Calculated properties

Formula & Space group & Functional & Volume per atom [Å3/atom] \\
\hline
trigonal Br6ErInSr & P-31c & r2SCAN+rVV10 & 36 \\
orthorhombic O6PaPuRb & Imma & r²SCAN & 19 \\